Computed values

RPBE + transition-state theory with a kT/h prefactor predicts that an N dangling bond (backed by three Ga) near the interface of SiO2 on the polar faces of Al0.25Ga0.75N (0.9 Å into the Al0.25Ga0.75N from interface 2, the N face, (000-1), of Al0.25Ga0.75N against SiO2, total charge 0, reaction: N-H → bare N + H on a nearby anion) (remark: one path at one site in one model; not checked against measurements) has a log10 of the zero-point-corrected forward rate per second (at 125 °C) of 2.0 and a log10 of the zero-point-corrected forward rate per second (at 400 °C) of 6.7. HISS + transition-state theory with a kT/h prefactor predicts that a twofold-coordinated N with a dangling bond (bonded to two Si) near the Si3N4/Si(001) interface (0.0 Å into the Si from interface 2, total charge -1, reaction: N-H + H in a bond of the channel → bare N + H2) (remark: one path at one site in one model; the bonds that change differ from those named; not checked against measurements) has a log10 of the zero-point-corrected forward rate per second (at 125 °C) of -2.8 and a log10 of the zero-point-corrected forward rate per second (at 400 °C) of 3.9. LC-ωPBE + transition-state theory with a kT/h prefactor gives a dangling bond of C3≡Si• type near the SiO2/4H-SiC(1-100) interface (0.2 Å into the 4H-SiC from interface 1, total charge 0, reaction: Si• + HF → Si-F + H) (remark: one path at one site in one model; the released atom ends up bonded, not free; a higher saddle may be missing; not checked against measurements) a log10 of the zero-point-corrected forward rate per second (at 125 °C) of -0.6 and a log10 of the zero-point-corrected forward rate per second (at 400 °C) of 5.2. HSE06 + transition-state theory with a kT/h prefactor gives an O vacancy near the interface of SiO2-on-Si(001) (structure model 3) (5.7 Å into the amorphous SiO2 from interface 1, total charge +1, reaction: Si-H-Si → Si-Si + H on a nearby anion) (remark: one path at one site in one model; not checked against measurements) a log10 of the zero-point-corrected forward rate per second (at 125 °C) of -18.0, a log10 of the zero-point-corrected forward rate per second (at 400 °C) of -5.1, a log10 of the zero-point-corrected reverse rate per second (at 125 °C) of -8.3 and a log10 of the zero-point-corrected reverse rate per second (at 400 °C) of 0.6. HISS + transition-state theory with a kT/h prefactor gives a Si dangling bond backed by two Si and one Ge near the interface of the HfO2/SiO2 stack on Si0.5Ge0.5(001) strained to Si (0.5 Å into the Si0.5Ge0.5 from interface 1, the upper (001) face of Si0.5Ge0.5 against SiO2, total charge +1, reaction: Si-H → bare Si + H in a nearby bond) (remark: one path at one site in one model; a carrier stays in the bands, so the reacting atoms have another charge; the same calculation in HSE06 missed its lab check) a log10 of the zero-point-corrected forward rate per second (at 125 °C) of -21.6 and a log10 of the zero-point-corrected forward rate per second (at 400 °C) of -7.3. HSE06 + transition-state theory with a kT/h prefactor gives an O vacancy near the interface of amorphous La2O3 on amorphous SiO2 (5.9 Å into the amorphous SiO2 from interface 1, total charge +1, reaction: Si-H-Si → Si-Si + H on a nearby anion) (remark: one path at one site in one model; not checked against measurements) a log10 of the zero-point-corrected forward rate per second (at 125 °C) of -15.8 and a log10 of the zero-point-corrected forward rate per second (at 400 °C) of -3.8. HISS + transition-state theory with a kT/h prefactor predicts that an As dangling bond (backed by two Ga and one Al) near the interface of Al2O3 on As-terminated GaAs(001) (1.0 Å into the GaAs from interface 2, the lower As-terminated (001) face of GaAs against Al2O3, total charge 0, reaction: As-H + H′2 → As-H′ + HH′) (remark: one path at one site in one model; more than one step, with one saddle converged; not checked against measurements) has a log10 of the zero-point-corrected forward rate per second (at 125 °C) of -6.7, a log10 of the zero-point-corrected forward rate per second (at 400 °C) of 1.6, a log10 of the zero-point-corrected reverse rate per second (at 125 °C) of -8.9 and a log10 of the zero-point-corrected reverse rate per second (at 400 °C) of 0.2. r2SCAN + transition-state theory with a kT/h prefactor predicts that an O vacancy near the interface of Al-doped HfO2/SiO2 on Si(001) (0.2 Å into the amorphous HfO2 from interface 3, the second interface of SiO2 with HfO2, total charge +1, reaction: H in the O vacancy → the vacancy + H on a nearby anion) (remark: one path at one site in one model; an end point may not be fully relaxed; not checked against measurements) has a log10 of the zero-point-corrected forward rate per second (at 125 °C) of -13.2 and a log10 of the zero-point-corrected forward rate per second (at 400 °C) of -2.3. r2SCAN + transition-state theory with a kT/h prefactor predicts that a Ge dangling bond with mixed back-bonding (two Si, one Ge) near SiO2-covered relaxed Si0.5Ge0.5(001) (0.9 Å into the Si0.5Ge0.5 from interface 1, total charge -1, reaction: Ge-H + H in a bond of the channel → bare Ge + H2) (remark: one path at one site in one model; the bonds that change differ from those named; the same calculation in HSE06 missed its lab check) has a log10 of the zero-point-corrected forward rate per second (at 125 °C) of 8.4, a log10 of the zero-point-corrected forward rate per second (at 400 °C) of 10.5, a log10 of the zero-point-corrected reverse rate per second (at 125 °C) of 10.2 and a log10 of the zero-point-corrected reverse rate per second (at 400 °C) of 11.5. HISS + transition-state theory with a kT/h prefactor gives a Si dangling bond (backed by two Si and one Ge, a model of the Pb1 centre) near the interface of SiO2/Si0.75Ge0.25(001) strained to Si (1.0 Å into the Si0.75Ge0.25 from interface 1, total charge 0, reaction: Si• + H2S → Si-SH + H) (remark: one path at one site in one model; the bonds that change differ from those named; an end point may not be fully relaxed; not checked against measurements) a log10 of the zero-point-corrected forward rate per second (at 125 °C) of -5.7, a log10 of the zero-point-corrected forward rate per second (at 400 °C) of 2.1, a log10 of the zero-point-corrected reverse rate per second (at 125 °C) of 10.5 and a log10 of the zero-point-corrected reverse rate per second (at 400 °C) of 11.7. HSE06 + transition-state theory with a kT/h prefactor gives Si dangling bond back-bonded to two Si and one O near the Al2O3/Si(001) interface (0.6 Å into the Si from interface 2, the lower (001) face of Si against Al2O3, total charge 0, reaction: Si-H + H′2 → Si-H′ + HH′) (remark: one path at one site in one model; this method missed its lab check) a log10 of the zero-point-corrected forward rate per second (at 125 °C) of -12.2, a log10 of the zero-point-corrected forward rate per second (at 400 °C) of -1.7, a log10 of the zero-point-corrected reverse rate per second (at 125 °C) of -12.3 and a log10 of the zero-point-corrected reverse rate per second (at 400 °C) of -1.8. r2SCAN + transition-state theory with a kT/h prefactor gives near-interface O vacancy in Si4O5N2/Si(001) (1.9 Å into the amorphous Si4O5N2 from interface 1, total charge 0, reaction: Si-Si + HF → Si-F + H-Si) (remark: one path at one site in one model; not checked against measurements) a log10 of the zero-point-corrected forward rate per second (at 125 °C) of 6.5, a log10 of the zero-point-corrected forward rate per second (at 400 °C) of 9.4, a log10 of the zero-point-corrected reverse rate per second (at 125 °C) of -13.6 and a log10 of the zero-point-corrected reverse rate per second (at 400 °C) of -2.6. HISS + transition-state theory with a kT/h prefactor gives an O vacancy near the interface of amorphous Al2O3 on β-Ga2O3(-201) (6.0 Å into the β-Ga2O3 from interface 1, total charge +2, reaction: H in the O vacancy + H on a nearby anion → the vacancy + H2) (remark: one path at one site in one model; not checked against measurements) a log10 of the zero-point-corrected forward rate per second (at 125 °C) of -1.6, a log10 of the zero-point-corrected forward rate per second (at 400 °C) of 4.5, a log10 of the zero-point-corrected reverse rate per second (at 125 °C) of 5.1 and a log10 of the zero-point-corrected reverse rate per second (at 400 °C) of 8.5. HISS + transition-state theory with a kT/h prefactor gives Ge dangling bond back-bonded to two Ge and one O near the HfO2/Ge(001) interface (0.4 Å into the Ge from interface 2, the lower (001) face of Ge against HfO2, total charge 0, reaction: Ge-H → bare Ge + H in a nearby bond) (remark: one path at one site in one model; more than one step, with one saddle converged; not checked against measurements) a log10 of the zero-point-corrected forward rate per second (at 125 °C) of -10.9, a log10 of the zero-point-corrected forward rate per second (at 400 °C) of -1.0, a log10 of the zero-point-corrected reverse rate per second (at 125 °C) of 6.7 and a log10 of the zero-point-corrected reverse rate per second (at 400 °C) of 9.4. r2SCAN + transition-state theory with a kT/h prefactor predicts that an ordinary Si–O bond near the interface between the SiO2 film and the polar surfaces of GaN (1.3 Å into the amorphous SiO2 from interface 1, the Ga face, (0001), of GaN against SiO2, total charge 0, reaction: among the atoms of Si-O + HCl, a step that breaks O-H and forms O-H) (remark: one path at one site in one model; a more direct path may be much lower; not checked against measurements) has a log10 of the zero-point-corrected forward rate per second (at 125 °C) of 1.0, a log10 of the zero-point-corrected forward rate per second (at 400 °C) of 6.1, a log10 of the zero-point-corrected reverse rate per second (at 125 °C) of -1.6 and a log10 of the zero-point-corrected reverse rate per second (at 400 °C) of 4.6. r2SCAN+rVV10 + transition-state theory with a kT/h prefactor predicts that missing O atom near the interface of amorphous Al2O3 with amorphous SiO2 (0.5 Å into the amorphous SiO2 from interface 1, total charge 0, reaction: the O vacancy + H2 → 2 H on its cations) (remark: one path at one site in one model; not checked against measurements) has a log10 of the zero-point-corrected forward rate per second (at 125 °C) of -18.0, a log10 of the zero-point-corrected forward rate per second (at 400 °C) of -5.2, a log10 of the zero-point-corrected reverse rate per second (at 125 °C) of -20.4 and a log10 of the zero-point-corrected reverse rate per second (at 400 °C) of -6.6. r2SCAN + transition-state theory with a kT/h prefactor gives an N dangling bond with three Al back bonds close to the interface of Al2O3 on (0001) Al0.25Ga0.75N (1.1 Å into the Al0.25Ga0.75N from interface 2, the N face, (000-1), of Al0.25Ga0.75N against Al2O3, total charge 0, reaction: N-H → bare N + H on a nearby anion) (remark: one path at one site in one model; not checked against measurements) a log10 of the zero-point-corrected forward rate per second (at 125 °C) of -5.2, a log10 of the zero-point-corrected forward rate per second (at 400 °C) of 2.4, a log10 of the zero-point-corrected reverse rate per second (at 125 °C) of 10.4 and a log10 of the zero-point-corrected reverse rate per second (at 400 °C) of 11.7. HISS + transition-state theory with a kT/h prefactor predicts that a Ge DB backed by three Ge atoms near the Ge(001)/GeO2 interface (0.9 Å into the Ge from interface 1, total charge 0, reaction: among the atoms of Ge• + NH3, a step that breaks Ge-Ge and N-H and forms Ge-H and Ge-N) (remark: one path at one site in one model; a more direct path may be much lower; an end point may not be fully relaxed; may include a change elsewhere in the stack; more than one step, with one saddle converged; not checked against measurements) has a log10 of the zero-point-corrected forward rate per second (at 125 °C) of -13.1 and a log10 of the zero-point-corrected forward rate per second (at 400 °C) of -2.3. HISS + transition-state theory with a kT/h prefactor gives the •Ga≡As3 defect near the HfO2/GaAs(110) interface (1.0 Å into the GaAs from interface 2, the lower (110) face of GaAs against HfO2, total charge 0, reaction: Ga• + HCl → Ga-Cl + H) (remark: one path at one site in one model; the released atom ends up bonded, not free; an end point may not be fully relaxed; not checked against measurements) a log10 of the zero-point-corrected forward rate per second (at 125 °C) of 8.3, a log10 of the zero-point-corrected forward rate per second (at 400 °C) of 10.4, a log10 of the zero-point-corrected reverse rate per second (at 125 °C) of -6.1 and a log10 of the zero-point-corrected reverse rate per second (at 400 °C) of 1.9. r2SCAN+rVV10 + transition-state theory with a kT/h prefactor predicts that a Ga dangling bond (backed by two As and one O) near the interface of Al2O3 on cation-terminated In0.5Ga0.5As(001) (0.5 Å into the In0.5Ga0.5As from interface 2, the lower cation-terminated (001) face of In0.5Ga0.5As against Al2O3, total charge 0, reaction: Ga-H + NH3 → Ga-NH2 + H2) (remark: one path at one site in one model; not checked against measurements) has a log10 of the zero-point-corrected forward rate per second (at 125 °C) of -3.5, a log10 of the zero-point-corrected forward rate per second (at 400 °C) of 3.4, a log10 of the zero-point-corrected reverse rate per second (at 125 °C) of -2.8 and a log10 of the zero-point-corrected reverse rate per second (at 400 °C) of 3.9. r2SCAN+rVV10 + transition-state theory with a kT/h prefactor gives oxygen vacancy near the a-HfO2/a-SiO2 interface (model 2) (5.3 Å into the amorphous SiO2 from interface 1, total charge 0, reaction: Si-Si + H2 → Si-H + H-Si) (remark: one path at one site in one model; not checked against measurements) a log10 of the zero-point-corrected forward rate per second (at 125 °C) of -10.4, a log10 of the zero-point-corrected forward rate per second (at 400 °C) of -0.7, a log10 of the zero-point-corrected reverse rate per second (at 125 °C) of -23.2 and a log10 of the zero-point-corrected reverse rate per second (at 400 °C) of -8.2. HISS + transition-state theory with a kT/h prefactor gives a regular Si-Ge bond near the interface of SiO2 on Ge(001) (0.2 Å into the amorphous SiO2 from interface 2, total charge +1, reaction: Si-H-Ge → Si-Ge + H on a nearby anion) (remark: one path at one site in one model; an end point may not be fully relaxed; more than one step, with one saddle converged; not checked against measurements) a log10 of the zero-point-corrected forward rate per second (at 125 °C) of -2.7 and a log10 of the zero-point-corrected forward rate per second (at 400 °C) of 3.9. HSE06 + transition-state theory with a kT/h prefactor predicts that the •Ga≡N3 defect near the Al2SiO5/GaN(0001) interface (0.9 Å into the GaN from interface 1, the Ga face, (0001), of GaN against Al2SiO5, total charge 0, reaction: Ga-H + H′2 → Ga-H′ + HH′) (remark: one path at one site in one model; not checked against measurements) has a log10 of the zero-point-corrected forward rate per second (at 125 °C) of 1.7, a log10 of the zero-point-corrected forward rate per second (at 400 °C) of 6.5, a log10 of the zero-point-corrected reverse rate per second (at 125 °C) of 5.1 and a log10 of the zero-point-corrected reverse rate per second (at 400 °C) of 8.5.